Computed values

When the first transition state in the aqueous cleavage of the Zr-N bond of Zr(OH)3-NH2 (a cluster model of the oxidised surface of a nitride of Zr) by F⁻ (3 further explicit waters, etchant at 1 mol/L, a path on which the metal first binds the new group; at this point: Zr-F forms) is calculated with ωB97M-V/SMD//B3LYP-D4, the WBI(Zr–F, forming) is 0.10.